Calculated properties

Compound	Symmetry	System	Functional	Remark	Binding energy (positive if they attract) [eV]
Cu	Fm-3m	interstitial C paired with Rh substituting for Cu, 108-site cell, d_pair = 4.07 Å, 1 host neighbor in common, CN(C–Cu) = 6	r²SCAN	not checked against measurements; may not be converged with the k-mesh	0.007